{"formula": "barium calcium tungsten oxide", "sg": "I4/m, No. 87", "case": "(001)-oriented surface", "xc": "r²SCAN+U", "surface formation energy [J/m^2]": 1.09}
{"formula": "Y2TcRuBeB3", "sg": "Pc, No. 7", "case": "(101)-oriented surface", "xc": "r2SCAN", "surface formation energy [J/m^2]": 2.14}
{"formula": "CaTi2O5", "sg": "Cmcm, No. 63", "xc": "HSEsol", "calculated band gap [eV]": 4.09}
{"formula": "LiTiZn2", "sg": "Fm-3m", "xc": "PBEsol", "volume [Å^3/atom]": 14.2}
{"formula": "Sc4TaV3Ir8Sb8", "sg": "P-4, No. 81", "xc": "r2SCAN", "calculated band gap [eV]": 0.74}
{"formula": "Cs2KSb", "sg": "F-43m, No. 216", "xc": "HSE06", "calculated Eg^dir [eV]": 1.81}
{"formula": "Sr2SiB2O7", "sg": "P-421m, No. 113", "xc": "r2SCAN", "high-frequency dielectric constant": 2.99, "lowest optical phonon frequency ω_opt(Γ) [cm⁻¹]": 106, "highest Γ-point phonon frequency including LO–TO splitting [cm⁻¹]": 1352}
{"formula": "Cu3CoAl2O6", "sg": "C2/m, No. 12", "xc": "r2SCAN", "crystallographic density Dx [g/cc]": 5.62, "energy relative to the most stable decomposition products [meV per atom]": -4, "cohesive energy [eV per atom]": 5.29}